Computed values

[r2SCAN] Ag-Zn compound AgZn4 [#71]: formation energy = 0.00 eV/atom
[r2SCAN] Ni-Pt compound Ni4Pt5 [#139]: mean Bader charge (Ni) = 0.36 e, mean Bader charge (Pt) = -0.29 e
[r2SCAN] lanthanum nickel arsenide (LaNiAs) [#187]: states at the Fermi level = 0.32 per eV per atom
[r2SCAN] Zr-In-Bi compound Zr4InBi2 [#122]: interband ε2 (3 eV) = 12, interband ε2 (5 eV) = 10
[r2SCAN] Sc4GaSe2S [P2/m]: absorption of a small sphere in water (400 to 700 nm) = 23 μm²/μm³, absorption of a small sphere in water (700 to 1350 nm) = 8.9 μm²/μm³
[r2SCAN] Nb-W-Mo compound NbW5Mo4 [#123]: resistivity times mean free path along worst axis = 10.8 ×10⁻¹⁶ Ω m²
[r2SCAN+U+rVV10] Tl2MnGeBr6 [R-3]: sizes of spin moments (with spin-orbit coupling, Mn) = 4.51 μB
[r2SCAN+rVV10] Tl2BiSbSe4 [#74]: colour CIELAB (L*) = 81, colour CIELAB (a*) = -2, colour CIELAB (b*) = -5, colour CIELAB (C*) = 6
[r2SCAN] Er-Au compound ErAu3 [#59]: states at the Fermi level = 0.32 per eV per atom
[r2SCAN] titanium iridium aluminum carbide (Ti3IrAl2C) [#227]: interband ε2 (0.5 eV) = 114, interband ε2 (0.75 eV) = 52, interband ε2 (1 eV) = 34, interband ε2 (1.25 eV) = 25, interband ε2 (1.5 eV) = 20, interband ε2 (2 eV) = 17
[r2SCAN+rVV10] Ca5Sb2Te2 [#64]: electrons per atom (filled shells, Sb 5s) = 1.8, band centre from the valence band top (filled shells, Sb 5s) = -8.93 eV, electrons per atom (filled shells, Sb 5p) = 5.0, band centre from the valence band top (filled shells, Sb 5p) = -1.99 eV, electrons per atom (filled shells, Te 5s) = 1.9, band centre from the valence band top (filled shells, Te 5s) = -11.55 eV
[GW (G0W0@r2SCAN)] In3AsSe3 [Pmn21]: calculated band gap = 1.20 eV
[r2SCAN with spin–orbit coupling] lithium calcium lanthanum selenide (LiCa2LaSe4) [#10]: valence split off energy = 0.37 eV, valence spin splitting = 0.00 meV, valence spin splitting coefficient α = 0.00 eV Å, conduction spin splitting = 0.00 meV, conduction spin splitting coefficient α = 0.00 eV Å
[r2SCAN] Sr3Si5 [Cmcm]: interband ε2 (3 eV) = 13, interband ε2 (5 eV) = 8.8
[r2SCAN] Ti-Pd-Cu compound TiPdCu [#62]: interband ε2 (0.5 eV) = 21, interband ε2 (0.75 eV) = 34, interband ε2 (1 eV) = 23, interband ε2 (1.25 eV) = 21, interband ε2 (1.5 eV) = 25, interband ε2 (2 eV) = 20
[r2SCAN+U] barium zinc titanium fluoride (BaZnTiF7) [#14]: electrons per atom (filled shells, Ba 5p) = 6.0, band centre from the valence band top (filled shells, Ba 5p) = -12.39 eV, electrons per atom (filled shells, Zn 3d) = 10, band centre from the valence band top (filled shells, Zn 3d) = -5.88 eV, electrons per atom (filled shells, Ti 3d) = 1.9, band centre from the valence band top (filled shells, Ti 3d) = -3.53 eV